Simulation summary

With rev-vdW-DF2//r²SCAN+rVV10, we obtain for the reaction nPrCOOH → C4H7O2* + H* (by C-H scission; nPrCOOH = butanoic acid) on Cu (111), bare (0.88 nm² cell) (remark: not checked against measurements) a reaction energy (from the separated reactants to the adsorbed products, with the surface annealed) of 0.16 eV.
Calculations on the reaction In-O + H2O → In-OH + H-O of one molecule with one In-O bond in InGaZnO4 in non-crystalline form (at one 2.09 Å bond picked as typical, with the attacked In bonded to 5 O, and the leaving O to 1 Ga, 1 Zn and 1 In at angles of 102° and 137° to the bond) with PBE0-D3(BJ) on r²SCAN+rVV10 geometries (remark: barely checked against measurements; a learned potential made the glass; other bonds change too; probably about 0.2 eV too low, to judge by coupled cluster on molecules; the search is unsure in glasses with a metal; includes the molecule's move from another atom, where it may react more easily; the attacked bond doesn't fully break) yield an activation barrier (from the molecule's lowest state beside the bond) of 1.59 eV.
Calculations on an unsupported Ø 0.77 nm nanowire with [001] axial orientation, made of tungsten disilicide [I4/mmm] (27 atoms per repeat, as W9Si18, 300 K, current along the wire) with PBEsol + non-self-consistent spin-orbit coupling on rescaled r²SCAN geometries (remark: not checked against measurements; the k-mesh may miscount a channel; run without spin, though it may be magnetic) yield a ballistic conductance (Fermi level shifted by -0.2 eV) of 4.93 G₀, a ballistic conductance (Fermi level shifted by -0.1 eV) of 7.13 G₀, a ballistic conductance (Fermi level shifted by +0.1 eV) of 4.79 G₀ and a ballistic conductance (Fermi level shifted by +0.2 eV) of 4.18 G₀.
Calculations on the aqueous cleavage of the Mo-O bond of MoO2(OH)-OMoO2OH (a cluster model of MoO3) by acetic acid (3 further explicit waters, etchant at 1 mol/L, an alternative to the lowest path found, a path on which the metal first binds the new group) with r²SCAN-D4/SMD//B3LYP-D4 (remark: this method missed its lab check; the metal has fewer neighbors than in many solids, so may react far more easily than its film; the metal may hold too few waters; ωB97M-V's barriers on metals are below measured ones; forms with a further bridge, which can be much lower, were left out) yield a Gibbs energy barrier at 25 °C (largest rise from the reactants or any minimum reached first) of 49.1 kJ/mol.
With ωB97X-D3(BJ), we obtain for gaseous NiCpF⁻ (doublet, anion of: (cyclopentadienyl)fluoronickel) a shortest Ni-C distance (center to ligand) of 2.039 Å, a longest Ni-C distance (center to ligand) of 2.672 Å, a Ni-F distance of 1.846 Å and a Cp-Ni-F angle of 157 degrees.
Calculations on a free-standing (110) film of 7 cation layers cut from monoclinic (P21/c) HfO2 (bare) with r²SCAN+rVV10 (remark: not checked against measurements) yield a mean bond length of O bound to 2 cations (at the face with the higher vacuum level) of 2.01 Å, a mean Bader charge of O bound to 2 cations (at the face with the higher vacuum level) of -1.26 e, a mean bond length of O bound to 3 cations (at the face with the higher vacuum level) of 2.16 Å and a mean Bader charge of O bound to 3 cations (at the face with the higher vacuum level) of -1.34 e.
Calculations on gaseous VCp (name: (cyclopentadienyl)vanadium) with ωB97M-V//ωB97X-D3(BJ) (remark: the triplet is spin-contaminated, so the true gap may differ much) yield an electronic energy of the triplet relative to the quintet of 0.19 eV.
With DD-PBE0, we obtain for interstitial hydrogen in amorphous In2O3 (remark: a learned potential made the glass; not checked against measurements; some of its traps are shallow in r2SCAN, and may ionise in a larger cell) a standard deviation over sites of the transition level (+1/-1) of 0.28 eV and a standard deviation over sites of the transition level (+1/-1, after any downhill hop at each charge) of 0.27 eV.